formula & space group & case & functional & computed lowest direct bandgap [eV] \\
\hline
RbLiCl$_2$ & P4/nmm & +2.4% uniaxial strain along [001], other dimensions held & DD-r2SCANH+SOC & 8.608 \\